According to PBEsol, NaAg₂InCl₆ (R3, no. 146) (remark: doubtful) has a directional harmonic mean hole mass ⟨1/mh*⟩⁻¹ of 2.138 m_0.
According to PBEsol+D3(BJ), Mg2PbZn2Te5 (I-4m2) has a directional harmonic mean hole mass ⟨1/mh*⟩⁻¹ of 0.872 m_0.